{"compound": "CaIrFeGe2", "space_group": "I-4m2, #119", "system": "Cu atom occupying a Fe lattice site (CuFe), 1 in 5", "method": "HSE06 hybrid DFT", "near-Fermi-level density of states (DOS, window half-width ≈ 0.4 eV) [states/eV per atom]": 0.315, "spin polarization P close to the Fermi level [%]": 15.80, "total spin magnetic moment of the cell [μ_B]": 12.41, "max. atomic spin moment ms [μ_B]": 3.193}
{"compound": "Ti10ZnSb5", "space_group": "C2, #5", "system": "neutral Sb vacancy (VSb) (next to 10 Ti), 32-atom cell", "method": "HSE06 hybrid DFT", "remark": "doubtful: the average over energy may be far from the value at the Fermi level itself, and can even change the other way", "near-Fermi-level density of states (DOS, window half-width ≈ 0.4 eV) [states/eV per atom]": 0.570}
{"compound": "FeCoSi", "space_group": "Pnma, #62", "system": "Ir atom occupying a Co lattice site (IrCo), 25% Ir", "method": "MVS", "near-Fermi-level density of states (DOS, window half-width ≈ 0.4 eV) [states/eV per atom]": 0.749, "spin polarization P close to the Fermi level [%]": -57.53, "total spin magnetic moment of the cell [μ_B]": 11.91, "max. atomic spin moment ms [μ_B]": 2.702}
{"compound": "TaMoS3Te", "space_group": "Pm, #6", "system": "Cl atom occupying a S lattice site (ClS) (site 1 of 6), 1 in 12", "method": "HSE06+D3(BJ)", "near-Fermi-level density of states (DOS, window half-width ≈ 0.4 eV) [states/eV per atom]": 0.282}
{"compound": "orthorhombic copper monoselenide", "system": "P atom occupying a Se lattice site (PSe) (4-fold site), 1 in 18", "method": "HSE06 hybrid DFT", "near-Fermi-level density of states (DOS, window half-width ≈ 0.4 eV) [states/eV per atom]": 0.275}
{"compound": "Fe5Si3", "space_group": "P63/mcm", "system": "Pd substituting for Si, 16.7% Pd", "method": "SCAN+rVV10", "near-Fermi-level density of states (DOS, window half-width ≈ 0.4 eV) [states/eV per atom]": 0.615, "spin polarization P close to the Fermi level [%]": -52.34, "total spin magnetic moment of the cell [μ_B]": 21.58, "max. atomic spin moment ms [μ_B]": 2.727}
{"compound": "TaNb2Fe8Al", "space_group": "P3m1, #156", "system": "Cu atom occupying a Fe lattice site (CuFe) (site 2 of 4), 1 in 24", "method": "r2SCAN+rVV10", "near-Fermi-level density of states (DOS, window half-width ≈ 0.4 eV) [states/eV per atom]": 0.771, "spin polarization P close to the Fermi level [%]": 15.16, "total spin magnetic moment of the cell [μ_B]": 43.79, "max. atomic spin moment ms [μ_B]": 2.466}
{"compound": "Ca2Pd3AuSi4", "space_group": "P-4m2, #115", "system": "In atom occupying an Au lattice site (InAu), 1 in 4", "method": "HSE12s", "near-Fermi-level density of states (DOS, window half-width ≈ 0.4 eV) [states/eV per atom]": 0.353}
{"compound": "Pt2B", "space_group": "Fddd", "system": "neutral Pt interstitial, 24-atom cell", "method": "DFT-LDA", "near-Fermi-level density of states (DOS, window half-width ≈ 0.4 eV) [states/eV per atom]": 0.379}
{"compound": "Ti2PS2", "space_group": "R-3m, #166", "method": "rVV10", "near-Fermi-level density of states (DOS, window half-width ≈ 0.4 eV) [states/eV per atom]": 0.503}
{"compound": "Ba2SrPd4Sn3", "space_group": "P-4m2", "system": "neutral Sn vacancy (5-fold site), 30-atom cell", "method": "SG4", "near-Fermi-level density of states (DOS, window half-width ≈ 0.4 eV) [states/eV per atom]": 0.610}
{"compound": "hexagonal close-packed aluminum", "method": "AM05", "near-Fermi-level density of states (DOS, window half-width ≈ 0.4 eV) [states/eV per atom]": 0.435}
{"compound": "Mg3RhAg", "space_group": "C2/c, #15", "method": "DFT (PBEsol)", "near-Fermi-level density of states (DOS, window half-width ≈ 0.4 eV) [states/eV per atom]": 0.389}
{"compound": "Mo3Rh5", "space_group": "Amm2, #38", "system": "neutral Rh vacancy (VRh) (site 3 of 3), 32-atom cell", "method": "r2SCAN+rVV10", "near-Fermi-level density of states (DOS, window half-width ≈ 0.4 eV) [states/eV per atom]": 0.797}
{"compound": "Ba2AuS3", "space_group": "C2/m, #12", "system": "Bi atom occupying an Au lattice site (BiAu), 1 in 5", "method": "SCAN+rVV10", "near-Fermi-level density of states (DOS, window half-width ≈ 0.4 eV) [states/eV per atom]": 0.106}
{"compound": "NbPt7", "space_group": "C2/m, #12", "system": "neutral Nb on the Pt site (NbPt) (next to 3 Nb and 9 Pt), 32-atom cell", "method": "HSE12", "near-Fermi-level density of states (DOS, window half-width ≈ 0.4 eV) [states/eV per atom]": 0.459}